DFT results

* PbS(111) on a Zn2SiO4(12-3-1) substrate, fit 2: r²SCAN+rVV10 with HSE06 band edges valence band offset E_v(PbS) − E_v(Zn2SiO4) 3.06 eV, conduction band offset E_c(PbS) − E_c(Zn2SiO4) -1.35 eV
* BaTe(100) on a GeSe(001) substrate: r²SCAN+rVV10 with HSE06 band edges valence band offset E_v(BaTe) − E_v(GeSe) -0.214 eV, conduction band offset E_c(BaTe) − E_c(GeSe) 0.498 eV